Calculated properties

cristobalite-like GeSe2 (I-42d) | r²SCAN | m_e*: 0.53 m₀
rutile SnO2 (P42/mnm) | r2SCAN+rVV10, without spin-orbit coupling, over all directions | m_e*: 0.22 m₀ [experiment: electron mass = 0.3 m_e (density-of-states)]
orthorhombic BiNbO4 | r²SCAN | m_e*: 1.56 m₀
rhombohedral ScIn3S6 (R3) | r2SCAN+rVV10, without spin-orbit coupling, over all directions | m_e*: 0.51 m₀
cubic ordered Cd0.25Zn0.75Se (P-43m) | r²SCAN | m_e*: 0.12 m₀
monoclinic Li2SbF5 (Cm), carriers: electrons | HSE06 without spin-orbit coupling, over all directions | m_e*: 1.35 m₀
tetragonal ordered Ga0.5Al0.5P (P-4m2) | r²SCAN | m_e*: 0.53 m₀
weberite Sr2Sb2O7, carriers: electrons | HSE06 with spin-orbit coupling where it matters, over all directions | m_e*: 0.34 m₀
tetragonal Zn2GeSiP4 (I-4), carriers: electrons | HSE06 with spin-orbit coupling where it matters, over all directions | m_e*: 0.61 m₀
monoclinic Ag2ZnSiS4 (Pc) | HSE06 with spin-orbit coupling where it matters, over all directions | m_e*: 0.24 m₀
cubic Cs2SiH6 (Fm-3m) | r²SCAN | m_e*: 0.45 m₀
diamond cubic Si (Fd-3m) | HSE06 with spin-orbit coupling where it matters, over all directions | m_e*: 0.27 m₀ [experiment: electron mass = 1.08 m_e]